Simulation summary

Within r2SCAN+rVV10 on r2SCAN geometries, the recoil ejection of SiCl from the surface of initially bare Si(100), with buckled dimers (p(2×2)), then modified (added HCl: 3.4 per nm²) (kick along the outward normal to the group SiCl as a whole, which has 3 Si-Si bonds to the surface and whose Si lies 1.95 Å below the highest atom, 1.18 nm² cell at 0 K) (remark: the same calculation in r2SCAN missed its lab check on differences between elements' cohesive energies) is found to have an energy to remove a neutral SiCl fragment to infinity without any relaxation of 6.53 eV.